Computed values

| Crystal | Space group | Functional | Calculated min. direct gap minus Eg (TASK mGGA) [eV] |
|---|---|---|---|
| O13Ti8 | R-3 | TASK | 0.13 |
| In2MgO6Sn | R3 | TASK | 0.05 |